Computed values

monoclinic zirconium dioxide, Mg$_{Zr}$-Ti$_{Zr}$ associate, in its lowest form at each charge; DFT (r2SCAN) (remark: not checked against measurements); lowest principal value of the elastic dipole (positive if it expands the crystal) (charge -2, Fermi level at the valence band top): -11.9 eV; middle principal value of the elastic dipole (positive if it expands the crystal) (charge -2, Fermi level at the valence band top): -5.3 eV; highest principal value of the elastic dipole (positive if it expands the crystal) (charge -2, Fermi level at the valence band top): 0.1 eV